Q: What does r2SCAN+D3(BJ) give for a freestanding sheet of AlSe (P6$_3$mc, #186) (N = 2 layers)?
A: The mean nearest-neighbour (NN) spacing is 2.442 Å, the separation of the outermost nuclei along the surface normal is 13.10 Å and the average layer-to-layer distance is 8.239 Å.

Q: What does DFT-r2SCAN give for the SrCuAs(11$\bar{2}$0) surface (P6$_3$/mmc, #194) (film 8.4 angstroms in thickness)?
A: The mean nearest-neighbour (NN) spacing is 2.580 Å, the separation of the film's two opposite outermost atomic planes is 6.344 Å and the min. internuclear distance is 2.313 Å.

Task: estimate the DFT-PBEsol result for a (10$\bar{1}$0) surface slab of Mg$_3$Y$_2$Au$_4$ (film thickness ~8 Å, plane indexed on the ordered lattice, Ag replacing the outermost Au atoms).
Answer: mean nearest-neighbour (NN) spacing 2.785 Å, separation of the outermost nuclei along the surface normal 6.232 Å and distance from a substituted site to the nearest host atom in the film 2.770 Å

Task: estimate the DFT-r2SCAN result for the LaPdSn(10$\bar{1}$0) surface (P$\bar{6}$2m, #189) (film 19.7 angstroms in thickness).
Answer: mean nearest-neighbour (NN) spacing 2.932 Å, separation of the film's two opposite outermost atomic planes 18.50 Å and min. internuclear distance 2.803 Å

Q: What does DFT-HSE06 give for the Li$_2$SnF$_6$(0 0 1) surface (P4$_2$/mnm, #136) (film 9.2 angstroms in thickness)?
A: The mean nearest-neighbour (NN) spacing is 1.940 Å, the separation of the film's two opposite outermost atomic planes is 7.467 Å and the min. internuclear distance is 1.858 Å.

Q: What does DFT-HSE06 give for the Ca$_3$STe$_2$(11$\bar{2}$0) surface (P$\bar{3}$m1, #164) (film 6.4 angstroms in thickness)?
A: The mean nearest-neighbour (NN) spacing is 2.964 Å, the separation of the film's two opposite outermost atomic planes is 4.719 Å and the min. internuclear distance is 2.775 Å.

Q: What does DFT-r2SCAN give for the FePSe(0 0 1) surface (P2$_1$/c, #14) (film 5.3 angstroms in thickness)?
A: The mean nearest-neighbour (NN) spacing is 2.186 Å, the separation of the film's two opposite outermost atomic planes is 3.642 Å and the min. internuclear distance is 2.108 Å.

Task: estimate the DFT-PBEsol result for the Ag$_4$In$_5$(1 0 0) surface (C2/m, #12) (film 10.0 angstroms in thickness).
Answer: mean nearest-neighbour (NN) spacing 2.871 Å, separation of the film's two opposite outermost atomic planes 10.02 Å and min. internuclear distance 2.786 Å

Task: estimate the DFT-HSE06 result for the SrBe$_2$P$_2$(1 0 0) surface (I4/mmm, #139) (film 9.1 angstroms in thickness).
Answer: mean nearest-neighbour (NN) spacing 2.323 Å, separation of the film's two opposite outermost atomic planes 7.506 Å and min. internuclear distance 2.077 Å

Task: estimate the DFT-r2SCAN result for the Co$_4$AgAl$_5$(1 1 0) surface (P4/mmm, #123) (film 6.0 angstroms in thickness).
Answer: mean nearest-neighbour (NN) spacing 2.452 Å, separation of the film's two opposite outermost atomic planes 4.172 Å and min. internuclear distance 2.376 Å

Task: estimate the DFT-HSE06 result for the Zn$_2$SiO$_4$(1 0 1) surface (I$\bar{4}$2m, #121) (film 4.0 angstroms in thickness).
Answer: mean nearest-neighbour (NN) spacing 1.695 Å, separation of the film's two opposite outermost atomic planes 2.595 Å and min. internuclear distance 1.619 Å

Task: estimate the DFT-r2SCAN result for the Re$_3$Ru(1 0 0) surface (Imm2, #44) (film 4.1 angstroms in thickness).
Answer: mean nearest-neighbour (NN) spacing 2.500 Å, separation of the film's two opposite outermost atomic planes 2.572 Å and min. internuclear distance 2.416 Å